{"compound": "Na2TiO3", "space_group": "C2/c, #15", "method": "HSE06", "net magnetic moment μ [μ_B/atom]": 0.00}
{"compound": "LiNbN2", "space_group": "R-3m, #166", "method": "r2SCAN+rVV10", "volume [A^3/atom]": 10.7}
{"compound": "FeB-type MnB", "space_group": "Pnma, #62", "method": "PBE", "net magnetic moment μ [μ_B/atom]": 0.92, "experiment": "saturation moment per atom = 0.96 μB"}
{"compound": "MoFeP2", "space_group": "P6_3/mmc, #194", "system": "spin-restricted", "method": "r2SCAN", "shear modulus G [GPa]": 119, "Young's modulus [GPa]": 303}
{"compound": "CrBr2", "space_group": "C2/m, #12", "method": "r2SCAN+rVV10", "formation energy per atom [eV atom⁻¹]": -0.99, "experiment": "formation enthalpy = -302.1 kJ/mol, or -1.044 eV/atom (monoclinic, 298 K)"}
{"compound": "LiHS", "space_group": "C2, #5", "method": "HSE06", "calculated Eg^dir [eV]": 5.07}
{"compound": "BeCrF5", "space_group": "C2, #5", "method": "r2SCAN+U", "maximum local magnetic moment [μ_B]": 2.40, "magnetisation μ0M [T]": 0.00, "energy of the lowest non-ferromagnetic order relative to the ferromagnetic state [meV per magnetic atom]": -3}
{"compound": "perovskite CeTaN3", "space_group": "Pnma, #62", "method": "PBE", "volume [A^3/atom]": 12.8}
{"compound": "Co4Se3S5", "space_group": "R3, #146", "system": "transition: Curie", "method": "PBE force theorem", "Weiss constant θ from force-theorem Jij [K]": 358, "force-theorem magnon bandwidth [meV]": 257, "spin-wave stiffness constant (magnetic force theorem) [meV Å²]": 550}
{"compound": "Sr2NiH6", "space_group": "I4/mmm, #139", "method": "r2SCAN", "net magnetic moment μ [μ_B/atom]": 0.00}
{"compound": "GdBiS3", "space_group": "R3c", "method": "r2SCAN+rVV10", "remark": "the magnetic order is undecided", "maximum local magnetic moment [μ_B]": 6.96, "magnetisation μ0M [T]": 0.00, "energy of the lowest non-ferromagnetic order relative to the ferromagnetic state [meV per magnetic atom]": 0.0}
{"compound": "Cu2MgAl2Te5", "space_group": "C2, #5", "method": "HSE06 under pressure (with r2SCAN's cells and pressures)", "dE_g/d(ln V) (HSE06) [eV]": -4.85, "HSE06 volume deformation potential of the minimum direct band gap [eV]": -4.85}